Simulation summary

According to r2SCAN, RbEr₂Cu₃Se₅ (Cmcm, #63) has an energy separation between the two highest valence bands of 0.05 eV.
According to r2SCAN, Sm₃AgSiS₇ (P6₃, #173) has an energy separation between the two highest valence bands of 0.00 eV.
According to r2SCAN+rVV10, LiTlSnTe₂ (C2/m, #12) has an energy separation between the two highest valence bands of 0.27 eV.
At the r2SCAN level, Li₃Ce₂AgSe₆ (C2/m, #12) shows an energy separation between the two highest valence bands of 0.08 eV.
At the r2SCAN+rVV10 level, Ra4TeSe3 (Pmmm) shows an energy separation between the two highest valence bands of 0.00 eV.
At the r2SCAN level, CaCu₂SiSe₄ (I4̄2m, #121) shows an energy separation between the two highest valence bands of 0.39 eV.
At the r2SCAN level, BaSr₂PbO₅ (Immm, #71) shows an energy separation between the two highest valence bands of 0.18 eV.
According to r2SCAN, BiMoO4Cl (C2/m) has an energy separation between the two highest valence bands of 0.10 eV.
According to r2SCAN+rVV10, CsLiTlCl₃ (P2₁/m, #11) has an energy separation between the two highest valence bands of 0.21 eV.
At the r2SCAN+rVV10 level, Tl2CdInCl5 (Immm) shows an energy separation between the two highest valence bands of 0.38 eV.
At the r2SCAN+rVV10 level, Cs₃Sn₂I₂Cl₅ (I4/mmm, #139) shows an energy separation between the two highest valence bands of 0.41 eV.
At the r2SCAN level, Ca2PtO4 (Imma) shows an energy separation between the two highest valence bands of 0.12 eV.